Calculated properties

| Crystal | Symmetry | System | Method | Result |
|---|---|---|---|---|
| NaBF4 (sodium fluoroborate) | Pmn2_1 | ion: Na, by: vacancy | the learned potential PET-MAD (on structures that it relaxed and DFT didn't) | activation energy for Na vacancy hopping (machine-learned force field) 0.36 eV; Na vacancy migration barrier for 3D diffusion (machine-learning potential) 0.76 eV |
| NaLaO2 | Pmmn | ion: Na, by: vacancy, directions: 1 | a learned potential (on structures that it relaxed and DFT didn't) | activation energy for Na vacancy hopping (machine-learned force field) 0.83 eV |
| Na2CdSe2 | Pbcn | ion: Na, by: vacancy, directions: 1 | a learned potential (on structures that it relaxed and DFT didn't) | activation energy for Na vacancy hopping (machine-learned force field) 0.03 eV |
| NaSbO3 (sodium antimonate) | Fddd | ion: Na, by: vacancy | the learned potential PET-MAD (on structures that it relaxed and DFT didn't) | activation energy for Na vacancy hopping (machine-learned force field) 0.93 eV; Na vacancy migration barrier for 3D diffusion (machine-learning potential) 0.93 eV |
| Na5TlS4 | Pmn2_1 | ion: Na, by: vacancy | the learned potential PET-MAD (on structures that it relaxed and DFT didn't) | activation energy for Na vacancy hopping (machine-learned force field) 0.17 eV; Na vacancy migration barrier for 3D diffusion (machine-learning potential) 0.29 eV |
| NaMnAsPO7 | P1 | ion: Na, by: vacancy | the learned potential PET-OMat (on structures that it relaxed and DFT didn't) | activation energy for Na vacancy hopping (machine-learned force field) 0.98 eV; Na vacancy migration barrier for 3D diffusion (machine-learning potential) 2.73 eV |